Simulation summary

[PBEsol] triclinic CdAl2SeTe3 in P1, no. 1: formation energy = -0.49 eV/atom
[PBEsol] tetragonal YTiS in P4/nmm, no. 129: formation energy = -1.28 eV/atom